Calculated properties

Task: estimate the r2SCAN with spin-orbit coupling result for CdGeP₂ chalcopyrite.
Answer: Rashba contribution to the spin texture at the conduction band edge (r2SCAN) 0.00 % and valence-band-edge valley splitting calculated with r²SCAN 0.000 meV